formula	case	theory	remark	²⁹Si Fermi contact term [MHz]	axial spin-dipolar term b of the ²⁹Si A-tensor (A∥ = a_iso + 2b) [MHz]
silicon	interstitial zirconium atom, charge +1, spin 3/2, about Td symmetry, nucleus: Si with 4 Si at 2.35 to 2.36 Å, 8.06 Å from the atom with the most spin, mean of 24 alike	PBEsol on HSE06 geometries	the isotropic part lacks core polarization	-2.88	-0.10